Computed values

Within SevenNet-0 (machine-learned potential), tetragonal manganese zinc silicide MnZnSi (P4/nmm) (remark: not the ground state) is found to have a formation energy from the elements of -0.10 eV/atom.
Within r2SCAN+D4+SOC, monoclinic intermetallic Ca4Cu3AuGa2 (Cm) is found to have a theoretical VBM–CBM gap of 0.00 eV.
hexagonal molybdenum rhenium silicide MoReSi (P-62m) was studied in BEEF-vdW, where its formation energy from the elements equals -0.21 eV/atom.
rhombohedral K4SSe (R-3m) was studied in DFT-PBEsol, where its lowest zone-center optical phonon frequency (negative if imaginary) equals 60.31 cm⁻¹.